Simulation summary

## rhombohedral BaBiO3 (R-3), Mn substituting for Bi (site 2 of 2), 1 in 6
PBEsol results
substitution energy: -1.56 eV

## rhombohedral InSb₂Sn (No. 166), Ga-on-In substitution (Ga(In)), 1 in 7
r²SCAN+SOC results
remark: doubtful: it includes the strain energy of another functional's geometry
substitution energy: 0.35 eV

## CoGaSn (F-43m), Al substituting for Ga, 1 in 8
PBEsol results
substitution energy: -0.25 eV

## tetragonal B₂NiTi₂ (No. 127), Mn-on-Ni substitution (Mn(Ni)), 1 in 8
mBEEF results
remark: doubtful: it includes the strain energy of another functional's geometry
substitution energy: 0.27 eV

## monoclinic C₂Hf₄N₃Nb (No. 8), H-on-C substitution (H(C)) (site 1 of 2), 1 in 6
r²SCAN+SOC results
remark: doubtful: it includes the strain energy of another functional's geometry
substitution energy: 1.85 eV

## monoclinic La₃Pd₄Zn₄ (No. 12), Ga-on-Zn substitution (Ga(Zn)), 1 in 12
PET-OMat-S (machine-learned potential) results
substitution energy: -0.35 eV

## orthorhombic CaGe₄Rh₄Y (No. 65), Co-on-Rh substitution (Co(Rh)), 1 in 12
BEEF-vdW results
substitution energy: 0.87 eV

## monoclinic As₂In₅P₂Sb (No. 8), Mg-on-In substitution (Mg(In)) (next to 2 As and 2 P), 1 in 15
r2SCAN results
substitution energy: -0.14 eV

## monoclinic Fe₂Ge₇Y₃ (No. 10), Sb-on-Ge substitution (Sb(Ge)) (site 4 of 4), 1 in 14
PBEsol results
substitution energy: 0.49 eV

## beta-silver gallium oxide, Zn-on-Ga substitution (Zn(Ga)), 1 in 8
r²SCAN+D3(BJ)-ATM results
remark: doubtful
substitution energy: 2.74 eV

## orthorhombic B₄Ca₂NiRh₄ (No. 69), Zr-on-Ca substitution (Zr(Ca)), 1 in 8
r2SCAN results
substitution energy: 0.57 eV

## La2Hf3O9 (I23), V substituting for Hf, 1 in 6
vdW-DF-cx results
remark: doubtful: it includes the strain energy of another functional's geometry
substitution energy: 3.07 eV

## monoclinic Ge₅SSe₅Sn (No. 6), P-on-Se substitution (P(Se)) (site 5 of 5), 1 in 10
mBEEF results
remark: doubtful: it includes the strain energy of another functional's geometry
substitution energy: 0.84 eV

## Ga8Te2Se5S (P1), Bi substituting for Te (site 2 of 2), 1 in 4
LDA results
remark: doubtful: it includes the strain energy of another functional's geometry
substitution energy: 1.12 eV

## trigonal BiIrY (No. 157), Sc-on-Y substitution (Sc(Y)), 1 in 9
r2SCAN results
substitution energy: 0.33 eV

## Ba3W2O9 (R-3c), Te substituting for W, 1 in 4
PBEsol results
substitution energy: 4.95 eV

## orthorhombic Ag₂Na₄PSb (No. 38), Ge-on-Sb substitution (Ge(Sb)), 1 in 4
TM results
remark: doubtful: it includes the strain energy of another functional's geometry
substitution energy: 1.57 eV

## NiTa2O6 (P42/mnm), V substituting for Ta, 1 in 8
r²SCAN+rVV10 results
substitution energy: 2.49 eV

## tetragonal Pd₅SeZn (No. 123), S-on-Se substitution (S(Se)), 1 in 4
PBEsol results
substitution energy: -0.14 eV

## orthorhombic CGe₃Si₃Sn (No. 38), In-on-Si substitution (In(Si)) (4-fold site), 1 in 12
MS-PBEl results
remark: doubtful: it includes the strain energy of another functional's geometry
substitution energy: -0.96 eV

## tetragonal Ge₈Si₅Sn₃ (No. 82), In-on-Si substitution (In(Si)) (site 2 of 3), 1 in 10
LDA results
remark: doubtful: it includes the strain energy of another functional's geometry
substitution energy: 0.44 eV

## hexagonal close-packed aluminum, substitutional Li atom (Li(Al)), 1 in 36
PET-OMat-S (machine-learned potential) results
substitution energy: -0.30 eV

## chalcopyrite zinc germanium arsenide (No. 122), In-on-Ge substitution (In(Ge)), 1 in 10
HSE06 results
remark: doubtful: it includes the strain energy of another functional's geometry
substitution energy: 0.48 eV

## AlCTa₂ MAX phase (No. 194), Zn-on-Al substitution (Zn(Al)), 1 in 8
PET-OMat-S (machine-learned potential) results
substitution energy: 0.55 eV

## rhombohedral Hf₃Y₂Zn₂ (No. 160), Cd-on-Zn substitution (Cd(Zn)) (next to 4 Hf, 4 Y and 3 Zn), 1 in 8
r2SCAN results
substitution energy: 0.32 eV

## tetragonal AlCu₂Ni (No. 123), In-on-Al substitution (In(Al)), 1 in 8
PBEsol results
substitution energy: 1.23 eV

## AgCu2 (Fd-3m), Au substituting for Ag, 1 in 8
LDA results
remark: doubtful: it includes the strain energy of another functional's geometry
substitution energy: -0.23 eV

## tetragonal tantalum phosphide (No. 109), Zr-on-Ta substitution (Zr(Ta)), 1 in 18
SOGGA results
substitution energy: -0.42 eV

## rhombohedral CdHgSTe (No. 160), N-on-S substitution (N(S)), 1 in 7
HSE06 results
remark: doubtful: it includes the strain energy of another functional's geometry
substitution energy: 4.04 eV

## W4Mo5 (I4/mmm), Re substituting for W, 1 in 12
r2SCAN results
substitution energy: 0.06 eV

## Ba2SrCl6 (P-62m), I substituting for Cl (12-fold site), 1 in 36
r²SCAN+D3(BJ)-ATM results
remark: doubtful: it includes the strain energy of another functional's geometry
substitution energy: 1.75 eV

## HfSn3S3Se5 (P3m1), As substituting for S (site 3 of 3), 1 in 9
HSE06+D3(BJ) results
remark: doubtful: it includes the strain energy of another functional's geometry
substitution energy: 2.23 eV